{"formula": "SiGe₃", "sg": "R3m, rhombohedral", "case": "(11-20)-oriented surface, H-passivated thin film, t = 6.0 Å", "xc": "PBE", "centre-to-centre vertical distance between the film's highest and lowest atoms other than hydrogen [Å]": 3.991, "minimum pair distance r_min (H atoms omitted) [Å]": 2.412}
{"formula": "SnGeSi₄", "sg": "Imm2, orthorhombic", "case": "(100)-oriented surface, H-passivated thin film, t = 4.0 Å", "xc": "PBE", "centre-to-centre vertical distance between the film's highest and lowest atoms other than hydrogen [Å]": 2.204, "minimum pair distance r_min (H atoms omitted) [Å]": 2.352}
{"formula": "SnGe₃", "sg": "R3m, rhombohedral", "case": "(11-20)-oriented surface, H-passivated thin film, t = 6.3 Å", "xc": "PBEsol", "centre-to-centre vertical distance between the film's highest and lowest atoms other than hydrogen [Å]": 4.271, "minimum pair distance r_min (H atoms omitted) [Å]": 2.445}
{"formula": "Sn2GeSi", "sg": "R3m", "case": "(11-20) surface, 8.5 Å film, hydrogen-capped", "xc": "PBEsol", "centre-to-centre vertical distance between the film's highest and lowest atoms other than hydrogen [Å]": 6.791, "minimum pair distance r_min (H atoms omitted) [Å]": 2.418}
{"formula": "zinc-blende SnGe", "case": "(110)-oriented surface, H-passivated thin film, t = 6.5 Å", "xc": "PBEsol", "centre-to-centre vertical distance between the film's highest and lowest atoms other than hydrogen [Å]": 4.243, "minimum pair distance r_min (H atoms omitted) [Å]": 2.621}
{"formula": "SiSn", "sg": "F-43m", "case": "(110) surface, 10.7 Å film, hydrogen-capped", "xc": "PBE", "centre-to-centre vertical distance between the film's highest and lowest atoms other than hydrogen [Å]": 8.512, "minimum pair distance r_min (H atoms omitted) [Å]": 2.604}
{"formula": "wurtzite SiGe", "case": "(10-10)-oriented surface, H-passivated thin film, t = 10.1 Å", "xc": "PBEsol", "centre-to-centre vertical distance between the film's highest and lowest atoms other than hydrogen [Å]": 7.836, "minimum pair distance r_min (H atoms omitted) [Å]": 2.391}
{"formula": "wurtzite tin carbide", "sg": "P6₃mc, hexagonal", "case": "(10-10)-oriented surface, H-passivated thin film, t = 12.3 Å", "xc": "PBEsol", "centre-to-centre vertical distance between the film's highest and lowest atoms other than hydrogen [Å]": 10.23, "minimum pair distance r_min (H atoms omitted) [Å]": 2.157}
{"formula": "Ge5Si", "sg": "P3m1", "case": "(11-20) surface, 4.0 Å film, hydrogen-capped", "xc": "PBE", "centre-to-centre vertical distance between the film's highest and lowest atoms other than hydrogen [Å]": 1.977, "minimum pair distance r_min (H atoms omitted) [Å]": 2.405}
{"formula": "2H-silicon carbide", "sg": "P6₃mc, hexagonal", "case": "(11-20)-oriented surface, H-passivated thin film, t = 9.2 Å", "xc": "PBEsol", "centre-to-centre vertical distance between the film's highest and lowest atoms other than hydrogen [Å]": 7.662, "minimum pair distance r_min (H atoms omitted) [Å]": 1.871}
{"formula": "4H-germanium", "sg": "P6₃/mmc, hexagonal", "case": "(0001)-oriented surface, H-passivated thin film, t = 13.3 Å", "xc": "PBE", "centre-to-centre vertical distance between the film's highest and lowest atoms other than hydrogen [Å]": 10.71, "minimum pair distance r_min (H atoms omitted) [Å]": 2.479}
{"formula": "SnSi2Ge3", "sg": "Pmn21", "case": "(100) surface, 8.2 Å film, hydrogen-capped", "xc": "PBE", "centre-to-centre vertical distance between the film's highest and lowest atoms other than hydrogen [Å]": 6.298, "minimum pair distance r_min (H atoms omitted) [Å]": 2.353}
{"formula": "SnSi₃", "sg": "P3m1, trigonal", "case": "(11-20)-oriented surface, H-passivated thin film, t = 10.1 Å", "xc": "PBE", "centre-to-centre vertical distance between the film's highest and lowest atoms other than hydrogen [Å]": 8.441, "minimum pair distance r_min (H atoms omitted) [Å]": 2.373}
{"formula": "SnSiGe₂", "sg": "C2/m, monoclinic", "case": "(100)-oriented surface, H-passivated thin film, t = 6.8 Å", "xc": "PBE", "centre-to-centre vertical distance between the film's highest and lowest atoms other than hydrogen [Å]": 4.332, "minimum pair distance r_min (H atoms omitted) [Å]": 2.416}
{"formula": "GeSi2", "sg": "C2/m", "case": "(001) surface, 19.2 Å film, hydrogen-capped", "xc": "PBE", "centre-to-centre vertical distance between the film's highest and lowest atoms other than hydrogen [Å]": 18.07, "minimum pair distance r_min (H atoms omitted) [Å]": 2.367}
{"formula": "Si₃Ge₂Sn", "sg": "P3m1, trigonal", "case": "(11-20)-oriented surface, H-passivated thin film, t = 8.1 Å", "xc": "r2SCAN", "centre-to-centre vertical distance between the film's highest and lowest atoms other than hydrogen [Å]": 6.357, "minimum pair distance r_min (H atoms omitted) [Å]": 2.339}